Co4MnS8 in C2/m was studied in r²SCAN, where its rms vibrational amplitude of S in the a direction at 298 K equals 0.099 Å, its root-mean-square displacement of sulfur atoms along b at 298 K equals 0.077 Å and its u_rms of S along c at 298 K equals 0.085 Å.